Calculated properties

- HF with trifluoroacetic acid, 265 °C, 15000 Pa: B3LYP-D3(BJ) saddle energies with OrbMol vibrations in Eyring rates (remark: the pressure is the additive's, beside 1,000 Pa of HF) nitride etch rate via the additive pathway normalized to the total nitride etch rate 0.97, decimal logarithm of the rate of nitride etching in nm per minute -1.23, log10 selectivity towards nitride 4.15